DFT results

## α-Si3N4, S substituting for N (S_N) (site 2 of 4), sublattice concentration 1/16
revPBE results
cell spin magnetic moment: 0.955 μB
maximum spin magnetic moment on a single atom: 0.167 μB

## monoclinic Zr2Sn2S7Se (space group #8), As substituting for S (As_S) (site 5 of 5), sublattice concentration 1/14
GGA-PBE results
cell spin magnetic moment: 0.967 μB
maximum spin magnetic moment on a single atom: 0.332 μB

## monoclinic GaAl2B2N5 (space group #8), Mg substituting for Al (Mg_Al) (site 1 of 2), Mg doping level: 25%
rSCAN results
remark: doubtful
cell spin magnetic moment: 0.000 μB
maximum spin magnetic moment on a single atom: 0.000 μB

## CsCaCl3 (space group Cmmm), neutral Ca vacancy, under -1.5% of biaxial strain in the (110) plane (on the ordered crystal's own axes), 30-atom cell
r²SCAN results
cell spin magnetic moment: 2 μB
maximum spin magnetic moment on a single atom: 0.225 μB

## TiZrS4 (space group P3m1), neutral S vacancy (site 3 of 4), 24-atom cell
PBE+D3(BJ) results
remark: doubtful: the moment doesn't fit the electron count, so bands are partly filled on this k-mesh
cell spin magnetic moment: 1.768 μB
maximum spin magnetic moment on a single atom: 0.479 μB

## Li6O2ClBr (space group P4/mmm), Mn substituting for Li (site 2 of 3), 1 in 18
r²SCAN results
cell spin magnetic moment: 4 μB

## trigonal Sc2Ge2Te5 (space group #164), Al substituting for Ge (Al_Ge), sublattice concentration 1/8
rev-vdW-DF2 results
remark: doubtful: the moment doesn't fit the electron count, so bands are partly filled on this k-mesh
cell spin magnetic moment: 0.555 μB
maximum spin magnetic moment on a single atom: 0.056 μB

## Ba3Si6N4O9 (space group P3), neutral N vacancy (site 1 of 2), 44-atom cell
GGA-PBEsol results
cell spin magnetic moment: 1 μB
maximum spin magnetic moment on a single atom: 0.093 μB

## triclinic Y2InGaAl2N6 (space group #1), Ti substituting for Y (Ti_Y) (site 1 of 2), Ti doping level: 16.7%
GGA-PBE results
remark: doubtful
cell spin magnetic moment: 0.481 μB
maximum spin magnetic moment on a single atom: 0.223 μB

## chalcopyrite AgGaSe2, Mn substituting for Ag (Mn_Ag), sublattice concentration 1/8
LDA results
remark: doubtful: the moment doesn't fit the electron count, so bands are partly filled on this k-mesh
cell spin magnetic moment: 4.671 μB
maximum spin magnetic moment on a single atom: 4.329 μB

## Ba3In2O5F2 (space group I4/mmm), Pb substituting for In, 1 in 4
B3LYP results
remark: doubtful
cell spin magnetic moment: 0.500 μB
maximum spin magnetic moment on a single atom: 0.075 μB

## B1 PbSe, neutral Pb vacancy (V_Pb), 32-atom simulation cell
GGA-PBE results
cell spin magnetic moment: 0.003 μB
maximum spin magnetic moment on a single atom: 0.000 μB

## In2AlP2As (space group P3m1), neutral As vacancy, 24-atom cell
LDA results
remark: doubtful: the moment doesn't fit the electron count, so bands are partly filled on this k-mesh
cell spin magnetic moment: 0.718 μB
maximum spin magnetic moment on a single atom: 0.147 μB

## trigonal ScGaAlN3 (space group #156), Cd substituting for Ga (Cd_Ga) (site 2 of 2), sublattice concentration 1/6
GGA-PBE results
remark: doubtful: the moment doesn't fit the electron count, so bands are partly filled on this k-mesh
cell spin magnetic moment: 0.750 μB
maximum spin magnetic moment on a single atom: 0.142 μB

## trigonal Mo2STe3 (space group #156), Fe substituting for Mo (Fe_Mo) (next to 3 S and 3 Te), Fe doping level: 12.5%
LDA results
remark: doubtful: the moment doesn't fit the electron count, so bands are partly filled on this k-mesh
cell spin magnetic moment: 2.125 μB
maximum spin magnetic moment on a single atom: 1.898 μB

## CaC2-type BaO2, Lu substituting for Ba (Lu_Ba), sublattice concentration 1/8
r2SCAN+D3(BJ) results
cell spin magnetic moment: 1 μB
maximum spin magnetic moment on a single atom: 0.476 μB

## Hf2SnSiO8 (space group I-4m2), B substituting for Si, 1 in 4
mBJ results
cell spin magnetic moment: 1 μB
maximum spin magnetic moment on a single atom: 0.254 μB

## La5YO9 (space group P3m1), neutral La vacancy (site 5 of 5), 45-atom cell
GGA-PBEsol results
cell spin magnetic moment: 3 μB
maximum spin magnetic moment on a single atom: 0.237 μB

## AlSb (space group F-43m), neutral Sb vacancy, 32-atom cell
GGA-PBEsol results
remark: doubtful
cell spin magnetic moment: 0.001 μB
maximum spin magnetic moment on a single atom: 0.000 μB

## monoclinic MgZnO2 (space group #6), neutral Mg vacancy (V_Mg) (site 3 of 3), 24-atom simulation cell
GGA-PBEsol results
cell spin magnetic moment: 1.999 μB
maximum spin magnetic moment on a single atom: 0.376 μB

## Ga5Al2Sb7 (space group Imm2), neutral Ga vacancy (site 2 of 3), 28-atom cell
AM05 results
remark: doubtful
cell spin magnetic moment: 0.222 μB
maximum spin magnetic moment on a single atom: 0.038 μB

## tetragonal SnS2 (space group #141), Al substituting for Sn (Al_Sn), sublattice concentration 1/8
PW91 results
cell spin magnetic moment: 0.932 μB
maximum spin magnetic moment on a single atom: 0.099 μB

## BaSnZr2O6 (space group Pmm2), Bi substituting for Sn, 1 in 4
r²SCAN results
cell spin magnetic moment: 1 μB
maximum spin magnetic moment on a single atom: 0.170 μB

## monoclinic Si5GeN8 (space group #6), In substituting for Si (In_Si) (site 1 of 5), sublattice concentration 1/10
GGA-PBE results
remark: doubtful: the moment doesn't fit the electron count, so bands are partly filled on this k-mesh
cell spin magnetic moment: 0.721 μB
maximum spin magnetic moment on a single atom: 0.147 μB

## ZnAl2S4 (space group I-4), Ge substituting for Al (site 1 of 2), 10% Ge
r²SCAN results
cell spin magnetic moment: 0.999 μB
maximum spin magnetic moment on a single atom: 0.190 μB

## Sn4GeSi3 (space group Pmm2), As substituting for Si (site 1 of 3), 16.7% As
GGA-PBE results
remark: doubtful
cell spin magnetic moment: 0.154 μB
maximum spin magnetic moment on a single atom: 0.016 μB

## monoclinic Cd5Se2Te3 (space group #8), Bi substituting for Te (Bi_Te) (site 1 of 3), sublattice concentration 1/9
PBE+D3(BJ) results
remark: doubtful: the moment doesn't fit the electron count, so bands are partly filled on this k-mesh
cell spin magnetic moment: 0.528 μB
maximum spin magnetic moment on a single atom: 0.094 μB

## orthorhombic Na4SeSO8 (space group #22), neutral Na self-interstitial (Na_i), 28-atom simulation cell
GGA-PBEsol results
cell spin magnetic moment: 1 μB
maximum spin magnetic moment on a single atom: 0.264 μB

## cubic Mg3ZnO4 (space group #221), Cu substituting for Mg (Cu_Mg), sublattice concentration 1/12
GGA-PBEsol results
cell spin magnetic moment: 1 μB
maximum spin magnetic moment on a single atom: 0.605 μB

## trigonal BN (space group #156), Be substituting for B (Be_B) (site 1 of 2), 25% Be-doped, under +1% (0001) epitaxial strain
rev-vdW-DF2 results
remark: doubtful: the moment doesn't fit the electron count, so bands are partly filled on this k-mesh
cell spin magnetic moment: 0.651 μB
maximum spin magnetic moment on a single atom: 0.403 μB

## trigonal Li2BaMgP2O8 (space group #147), Si substituting for P (Si_P), sublattice concentration 1/6
GGA-PBEsol results
cell spin magnetic moment: 1 μB
maximum spin magnetic moment on a single atom: 0.328 μB

## Pb2HfTiO6 (space group Pmm2), F substituting for O (site 5 of 5), 8.33% F
GGA-PBEsol results
remark: doubtful
cell spin magnetic moment: 0.165 μB
maximum spin magnetic moment on a single atom: 0.065 μB